{"compound": "amorphous Ga-Zn oxide (Ga:Zn = 1:2)", "system": "O atom (bonded to 1 Ga and 2 Zn; 2.93 Å from the defect) at an O vacancy with one H 3.9 Å away (charge -1; as H on metal; the missing O was bonded to 4 Zn; the metals nearest to the vacant site are Zn at 1.6 Å, Zn at 1.8 Å, Zn at 1.9 Å, Zn at 2.1 Å and Zn at 2.9 Å)", "method": "r2SCAN meta-GGA", "remark": "such values missed their lab check; a learned potential made the glass; it may ionize in a larger cell; metals trap two of the electrons, and in HSE06 such forms are almost never as stable as charge +1", "quadrupole coupling C_Q of ¹⁷O [MHz]": 5.42, "field-gradient asymmetry η": 0.73}
{"compound": "indium zinc oxide (amorphous, 1 In per 2 Zn)", "system": "O atom (bonded to 2 In and 2 Zn at 2.01 to 2.24 Å), defect-free, quenched sample 3", "method": "LAK on r2SCAN geometries", "remark": "such values missed their lab check; a learned potential made the glass", "quadrupole coupling C_Q of ¹⁷O [MHz]": -1.38}
{"compound": "amorphous In-Ga-Zn oxide (In:Ga:Zn = 1:4:1)", "system": "O atom (bonded to 3 Ga and 1 Zn at 1.83 to 2.24 Å), defect-free, quenched sample 8", "method": "LAK on r2SCAN geometries", "remark": "such values missed their lab check; a learned potential made the glass", "quadrupole coupling C_Q of ¹⁷O [MHz]": -2.70}
{"compound": "indium gallium oxide (amorphous, 2 In per 1 Ga)", "system": "O atom (bonded to 3 In and 1 Ga; 3.17 Å from the defect) at interstitial H (charge +1; as a hydroxyl; nearest metals In at 2.6 Å, Ga at 2.6 Å, In at 2.7 Å, In at 2.8 Å and In at 3.5 Å)", "method": "HSE06 on r2SCAN geometries", "remark": "such values missed their lab check; a learned potential made the glass; the sign means little, as η is near 1", "quadrupole coupling C_Q of ¹⁷O [MHz]": 2.11}
{"compound": "amorphous In-Ga oxide (In:Ga = 1:5)", "system": "O atom (bonded to 3 Ga; 3.26 Å from the defect) at interstitial H (charge +1; as a hydroxyl; nearest metals Ga at 2.3 Å, Ga at 2.6 Å, Ga at 2.8 Å, Ga at 2.8 Å and Ga at 2.8 Å)", "method": "LAK on r2SCAN geometries", "remark": "such values missed their lab check; a learned potential made the glass", "quadrupole coupling C_Q of ¹⁷O [MHz]": 5.59}
{"compound": "a-InGaZnO (In:Ga:Zn = 2:3:1)", "system": "O atom (bonded to 3 In and 1 Zn; 3.01 Å from the defect) at interstitial H (charge -1; as a hydroxyl; nearest metals Zn at 2.4 Å, In at 2.5 Å, In at 2.5 Å, Ga at 2.7 Å and Ga at 2.7 Å)", "method": "LAK on r2SCAN geometries", "remark": "such values missed their lab check; a learned potential made the glass; metals trap two of the electrons, and in HSE06 such forms are almost never as stable as charge +1", "quadrupole coupling C_Q of ¹⁷O [MHz]": -3.18}
{"compound": "gallium zinc oxide (amorphous, 5 Ga per 1 Zn)", "system": "O atom (bonded to 1 Ga and 2 Zn; 3.42 Å from the defect) at interstitial H (charge -1; as a hydroxyl; nearest metals Ga at 2.5 Å, Ga at 2.8 Å, Ga at 2.8 Å, Ga at 2.8 Å and Zn at 3.2 Å)", "method": "LAK on r2SCAN geometries", "remark": "such values missed their lab check; a learned potential made the glass; metals trap two of the electrons", "quadrupole coupling C_Q of ¹⁷O [MHz]": 4.95}
{"compound": "amorphous In-Ga oxide (In:Ga = 1:2)", "system": "O atom (bonded to 2 In and 1 Ga; 2.62 Å from the defect) at an O vacancy holding one H (charge +1; as H on metal; the missing O was bonded to 1 In and 2 Ga; nearest metals Ga at 1.9 Å, In at 2.3 Å, Ga at 2.5 Å, Ga at 2.8 Å and Ga at 3.5 Å)", "method": "HSE06 on r2SCAN geometries", "remark": "such values missed their lab check; a learned potential made the glass", "quadrupole coupling C_Q of ¹⁷O [MHz]": 4.84}
{"compound": "gallium zinc oxide (amorphous, 2 Ga per 1 Zn)", "system": "O atom (bonded to 3 Ga at 1.87 to 1.91 Å), defect-free, quenched sample 6", "method": "LAK on r2SCAN geometries", "remark": "such values missed their lab check; a learned potential made the glass", "quadrupole coupling C_Q of ¹⁷O [MHz]": 4.66}
{"compound": "gallium zinc oxide (amorphous, 1 Ga per 1 Zn)", "system": "O atom (bonded to 2 Ga; 3.88 Å from the defect) at interstitial H (charge +1; as a hydroxyl; nearest metals Ga at 2.4 Å, Ga at 2.5 Å, Zn at 2.8 Å, Zn at 2.8 Å and Ga at 3.0 Å)", "method": "HSE06 on r2SCAN geometries", "remark": "such values missed their lab check; a learned potential made the glass", "quadrupole coupling C_Q of ¹⁷O [MHz]": -5.78}
{"compound": "indium zinc oxide (amorphous, 1 In per 1 Zn)", "system": "O atom (bonded to 2 In and 1 Zn; 3.00 Å from the defect) at interstitial H (charge -1; as H on metal; nearest metals In at 1.8 Å, In at 2.7 Å, Zn at 2.9 Å, In at 2.9 Å and Zn at 3.5 Å)", "method": "LAK on r2SCAN geometries", "remark": "such values missed their lab check; a learned potential made the glass; the structure isn't a minimum in HSE06; usually not the lowest form at this charge", "quadrupole coupling C_Q of ¹⁷O [MHz]": -4.74}
{"compound": "a-InGaZnO (In:Ga:Zn = 3:2:1)", "system": "O atom (bonded to 3 In; to 4 In without the defect; 2.41 Å from the defect) at an O vacancy holding one H (charge +1; as H on metal; the missing O was bonded to 2 In, 1 Ga and 1 Zn; nearest metals Ga at 1.9 Å, Zn at 2.1 Å, In at 2.3 Å, In at 2.7 Å and In at 3.2 Å)", "method": "r2SCAN meta-GGA", "remark": "such values missed their lab check; a learned potential made the glass", "quadrupole coupling C_Q of ¹⁷O [MHz]": 4.61, "field-gradient asymmetry η": 0.60}
{"compound": "a-InGaZnO (In:Ga:Zn = 2:1:2)", "system": "O atom (bonded to 1 Ga and 2 Zn; 3.44 Å from the defect) at an O vacancy (charge 0; the missing O was bonded to 2 In and 1 Zn; nearest metals In at 1.7 Å, In at 1.9 Å, Zn at 2.0 Å, Zn at 2.9 Å and Ga at 3.6 Å)", "method": "r2SCAN meta-GGA", "remark": "such values missed their lab check; a learned potential made the glass", "quadrupole coupling C_Q of ¹⁷O [MHz]": 4.17, "field-gradient asymmetry η": 0.47}
{"compound": "indium zinc oxide (amorphous, 2 In per 1 Zn)", "system": "O atom (bonded to 2 In and 1 Zn; 3.72 Å from the defect) at interstitial H (charge -1; as a hydroxyl; nearest metals Zn at 2.5 Å, Zn at 2.6 Å, Zn at 2.6 Å, In at 2.7 Å and In at 2.8 Å)", "method": "r2SCAN meta-GGA", "remark": "such values missed their lab check; a learned potential made the glass; it may ionize in a larger cell; metals trap two of the electrons, and in HSE06 such forms are almost never as stable as charge +1", "quadrupole coupling C_Q of ¹⁷O [MHz]": 4.98, "field-gradient asymmetry η": 0.51}
{"compound": "amorphous Ga₂O₃ (a-Ga₂O₃)", "system": "O atom (bonded to 3 Ga; 3.91 Å from the defect) at an O vacancy (charge +2; the missing O was bonded to 3 Ga; nearest metals Ga at 1.9 Å, Ga at 2.2 Å, Ga at 2.9 Å, Ga at 3.0 Å and Ga at 3.2 Å)", "method": "LAK on r2SCAN geometries", "remark": "such values missed their lab check; a learned potential made the glass; includes a lasting rearrangement of the glass", "quadrupole coupling C_Q of ¹⁷O [MHz]": 5.48}
{"compound": "amorphous In-Ga-Zn oxide (In:Ga:Zn = 2:1:3)", "system": "O atom (neighbours Zn at 1.83 Å (which has 3 O), Zn at 1.96 Å (4 O), Zn at 2.02 Å (4 O), In at 2.40 Å (6 O); 2.82 Å from the defect) at an O vacancy (charge +2; the missing O was bonded to 1 Ga and 3 Zn; nearest metals Zn at 2.2 Å, Ga at 2.2 Å, Zn at 2.2 Å, Zn at 2.6 Å and Ga at 3.2 Å)", "method": "r2SCAN meta-GGA", "remark": "such values missed their lab check; a learned potential made the glass; includes a lasting rearrangement of the glass", "quadrupole coupling C_Q of ¹⁷O [MHz]": 1.78, "field-gradient asymmetry η": 0.16}
{"compound": "amorphous In-Ga-Zn oxide (In:Ga:Zn = 10:1:1)", "system": "O atom (bonded to 4 In at 2.09 to 2.30 Å) (the higher in coupling of 2 such), defect-free, quenched sample 6", "method": "LAK on r2SCAN geometries", "remark": "such values missed their lab check; a learned potential made the glass", "quadrupole coupling C_Q of ¹⁷O [MHz]": 2.75}
{"compound": "a-InGaZnO (In:Ga:Zn = 3:1:1)", "system": "O atom (bonded to 2 In and 1 Zn; 2.96 Å from the defect) at an O vacancy holding one H (charge +1; as H on metal; the missing O was bonded to 3 In and 1 Zn; nearest metals In at 2.1 Å, In at 2.2 Å, Zn at 2.6 Å, In at 2.7 Å and Zn at 2.9 Å)", "method": "r2SCAN meta-GGA", "remark": "such values missed their lab check; a learned potential made the glass", "quadrupole coupling C_Q of ¹⁷O [MHz]": 4.46, "field-gradient asymmetry η": 0.81}
{"compound": "amorphous In-Ga-Zn oxide (In:Ga:Zn = 1:2:1)", "system": "O atom (bonded to 1 In and 2 Ga at 1.86 to 2.14 Å), defect-free, quenched sample 6", "method": "r2SCAN with semicore states", "remark": "such values missed their lab check; a learned potential made the glass", "quadrupole coupling C_Q of ¹⁷O [MHz]": 5.45}
{"compound": "amorphous In-Ga-Zn oxide (In:Ga:Zn = 1:1:2)", "system": "O atom (bonded to 1 In, 1 Ga and 1 Zn at 1.80 to 2.25 Å), defect-free, quenched sample 7", "method": "r2SCAN with semicore states", "remark": "such values missed their lab check; a learned potential made the glass", "quadrupole coupling C_Q of ¹⁷O [MHz]": 4.86}
{"compound": "gallium zinc oxide (amorphous, 1 Ga per 5 Zn)", "system": "O atom (bonded to 4 Zn; 2.90 Å from the defect) at an O vacancy holding one H (charge -1; as H on metal; the missing O was bonded to 1 Ga and 3 Zn; nearest metals Ga at 1.7 Å, Zn at 1.8 Å, Zn at 2.3 Å, Zn at 2.6 Å and Zn at 3.1 Å)", "method": "r2SCAN meta-GGA", "remark": "such values missed their lab check; a learned potential made the glass; it may ionize in a larger cell; metals trap two of the electrons, and in HSE06 such forms are almost never as stable as charge +1", "quadrupole coupling C_Q of ¹⁷O [MHz]": -1.82, "field-gradient asymmetry η": 0.62}
{"compound": "a-InGaZnO (In:Ga:Zn = 4:1:1)", "system": "O atom (bonded to 1 In, 1 Ga and 1 Zn; to 2 In and 1 Ga without the defect; 1.99 Å from the defect) at an O vacancy (charge +2; the missing O was bonded to 2 In, 1 Ga and 1 Zn; nearest metals Zn at 2.2 Å, Ga at 2.3 Å, In at 2.5 Å, In at 2.5 Å and Ga at 3.2 Å)", "method": "HSE06 on r2SCAN geometries", "remark": "such values missed their lab check; a learned potential made the glass; includes a lasting rearrangement of the glass; the sign means little, as η is near 1", "quadrupole coupling C_Q of ¹⁷O [MHz]": -5.26}
{"compound": "indium gallium oxide (amorphous, 3 In per 1 Ga)", "system": "O atom (bonded to 2 In and 1 Ga at 1.90 to 2.14 Å), defect-free, quenched sample 8", "method": "LAK on r2SCAN geometries", "remark": "such values missed their lab check; a learned potential made the glass", "quadrupole coupling C_Q of ¹⁷O [MHz]": 3.89}
{"compound": "amorphous InGaZnO₄ (a-InGaZnO₄)", "system": "O atom (bonded to 1 In and 3 Zn; 2.86 Å from the defect) at an O vacancy holding one H (charge -1; as H on metal; the missing O was bonded to 1 Ga and 3 Zn; nearest metals Zn at 1.6 Å, Zn at 1.8 Å, Ga at 1.9 Å, Zn at 2.0 Å and In at 3.4 Å)", "method": "LAK on r2SCAN geometries", "remark": "such values missed their lab check; a learned potential made the glass; metals trap two of the electrons, and in HSE06 such forms are almost never as stable as charge +1", "quadrupole coupling C_Q of ¹⁷O [MHz]": -1.83}